DFT-r2SCAN predicts that an O vacancy (charge +2) in InGaZnO4 in the amorphous state (remark: not checked against measurements; a learned potential made the glass; with the core hole its sign may differ; some sites include a lasting rearrangement of the glass) has a 1σ spread of the initial-state O 1s core-level shift over 71 defect sites, each averaged over all O within 4 Å of the defect, referenced to the same atoms without the defect of 0.14 eV.